[r2SCAN with semicore states] melt-quenched amorphous InGaZnO4 (quench rate 270 K/ps), O atom (bonded to 1 In and 3 Zn at 1.97 to 2.15 Å) (the lower in coupling of 2 such), undefected host, quenched structure no. 1 (remark: such values missed their lab check; a learned potential made the glass): C_Q(¹⁷O) = -1.33 MHz